Simulation summary

| Formula | Space group | Method | Remark | Combined area of the spin-up and spin-down Fermi surfaces [Å⁻²] | Mean Fermi velocity vF [×10⁵ m/s] | Fermi-level DOS per atom [states/(eV atom)] |
|---|---|---|---|---|---|---|
| Ni2AuSn4 | No. 166 | GGA-PBEsol | not checked against measurements | 24.9 | 8.40 | 0.403 |
| Sc3OsC4 | No. 71 | r²SCAN | not checked against measurements; the lattice has imaginary phonons at 295 K in one or more functionals | 17.1 | 4.62 | 0.280 |
| Pt3Ge2 | No. 63 | LAK | not checked against measurements; the lattice has imaginary phonons at 295 K in one or more functionals | 23.6 | 7.69 | 0.342 |